DFT results

Compound; Case; Method; Remark; Result
product complex of the gas-phase protolysis Ir(acac)(CO)2 + H2O2 → Ir(OOH)(CO)2 + Hacac; "singlet; Hacac: acetylacetone (enol), acac: acetylacetonate"; ωB97X-D3(BJ); -; "r(Ir–O) of the scissile bond 2.12 angstrom; Ir-O Mayer bond order (bond broken by the reaction) 0.29; r(H–O) of the scissile bond 3.96 angstrom; H-O Mayer bond order (bond broken by the reaction) 0.00; Ir–O distance (bond formed in the reaction) 2.01 angstrom; Ir–O Mayer BO (bond made in the reaction) 0.66"
an intermediate of the gas-phase ligand exchange Ir(acac)(CO)2 + SiH2I2 → IrI(CO)2 + SiH2IOC(CH3)(CHC(CH3)(O)); "singlet, with both the old and the new bonds; acac: acetylacetonate"; ωB97X-D3(BJ); -; "r(Ir–O) of the scissile bond 2.10 angstrom; Ir-O Mayer bond order (bond broken by the reaction) 0.35; r(Si–I) of the scissile bond 2.55 angstrom; Si-I Mayer bond order (bond broken by the reaction) 0.86; Ir–I distance (bond formed in the reaction) 2.67 angstrom; Ir–I Mayer BO (bond made in the reaction) 0.52"
an intermediate of the gas-phase ligand exchange Ir(acac)(CO)2 + BCl3 → IrCl(CO)2 + BCl2OC(CH3)(CHC(CH3)(O)); "singlet, with both the old and the new bonds; acac: acetylacetonate"; ωB97X-D3(BJ); -; "r(Ir–O) of the scissile bond 2.09 angstrom; Ir-O Mayer bond order (bond broken by the reaction) 0.33; r(B–Cl) of the scissile bond 2.04 angstrom; B-Cl Mayer bond order (bond broken by the reaction) 0.74; Ir–Cl distance (bond formed in the reaction) 2.39 angstrom; Ir–Cl Mayer BO (bond made in the reaction) 0.49"
gas-phase protolysis Ir(EtCp)(chd) + HCOOH → Ir(HCOO)(chd) + EtCpH; EtCpH: 1-ethylcyclopentadiene, chd: 1,3-cyclohexadiene; ωB97X-D3(BJ); -; "length of the newly formed Ir–O bond in the first product 2.16 angstrom; Mayer bond order of the new Ir-O bond in the first product 0.81; charge on Ir in the first product from Hirshfeld population analysis 0.19 e; H-C distance (new bond, second product) 1.11 angstrom; Mayer bond order (MBO) of the newly formed H–C bond in the second product 0.92"
gas-phase protolysis Ir(acac)(cod) + CH3OH → Ir(CH3O)(cod) + Hacac; Hacac: acetylacetone (enol), acac: acetylacetonate, cod: 1,5-cyclooctadiene; ωB97X-D3(BJ); -; "length of the newly formed Ir–O bond in the first product 1.93 angstrom; Mayer bond order of the new Ir-O bond in the first product 0.77; charge on Ir in the first product from Hirshfeld population analysis 0.30 e; H-O distance (new bond, second product) 1.01 angstrom; Mayer bond order (MBO) of the newly formed H–O bond in the second product 0.86"
gaseous Ir(O2CH)2⁻; singlet, anion of: bis(formato)iridium; ωB97X-D3(BJ); a ground state's spin is unsure; "distance from central Ir to ligand O 2.136 angstrom; O-Ir-O bond angle (min.) 61 degrees; ∠(O–Ir–O)_max 180 degrees"
the gas-phase ligand exchange Ir(acac)(CO)2 + Zn(C2H5)2 → Ir(C2H5)(CO)2 + Zn(C2H5)(acac); acac: acetylacetonate; ωB97X-D3(BJ); -; "reacting Ir-O bond length in reactant 1 2.04 angstrom; MBO(Ir–O) for the reacting bond in the first reactant 0.94; Ir Hirshfeld charge (first reactant) 0.09 e; length of the zinc–carbon bond that reacts in the second reactant 1.96 angstrom; Mayer bond order of the reacting Zn-C bond in the second reactant 0.97; Hirshfeld partial charge on the Zn atom of the second reactant 0.48 e"
transition state of the gas-phase ligand exchange Ir(acac)(CO)2 + Si2H6 → IrH(CO)2 + CH3C(O)CHC(CH3)OSiH2SiH3; "singlet path, step 2 of 2; acac: acetylacetonate"; ωB97X-D3(BJ); -; "r(Ir–O) of the scissile bond 2.19 angstrom; Ir-O Mayer bond order (bond broken by the reaction) 0.34; r(Si–H) of the scissile bond 2.91 angstrom; Si-H Mayer bond order (bond broken by the reaction) 0.00; Ir–H distance (bond formed in the reaction) 1.63 angstrom; Ir–H Mayer BO (bond made in the reaction) 0.84"